Computed values

When ZrAuZn (space group Immm) is calculated with DFT-r2SCAN, the optical absorption per unit volume of a small spherical particle in water between 400 and 700 nm is 15 μm²/μm³ and the optical absorption per unit volume of a small spherical particle in water between 700 and 1350 nm is 3.9 μm²/μm³.
When VCuAl2 (space group P4/mmm) is calculated with DFT-r2SCAN, the optical absorption per unit volume of a small spherical particle in water between 400 and 700 nm is 13 μm²/μm³ and the optical absorption per unit volume of a small spherical particle in water between 700 and 1350 nm is 5.9 μm²/μm³.
We ran DFT-r2SCAN on ScPd3Zn2 (space group Cmmm) and found that its optical absorption per unit volume of a small spherical particle in water between 400 and 700 nm is 15 μm²/μm³ and its optical absorption per unit volume of a small spherical particle in water between 700 and 1350 nm is 5.3 μm²/μm³.
We ran DFT-r2SCAN on BaPdIn6 (space group P4/mmm) and found that its optical absorption per unit volume of a small spherical particle in water between 400 and 700 nm is 13 μm²/μm³ and its optical absorption per unit volume of a small spherical particle in water between 700 and 1350 nm is 5.7 μm²/μm³.